compound; space group; functional; theoretical E_onset − E_g [eV]; direct absorption onset at α = 10 μm⁻¹ [eV]; direct-transition absorption coefficient α(589 nm) [per μm]; limiting efficiency of a 0.5-micrometre-thick solar cell based on the direct absorption spectrum [%]
Ag₄Se₄Si; Cm; r²SCAN shifted to the HSE06 gap; 0.64; 2.14; 8.6; 16.0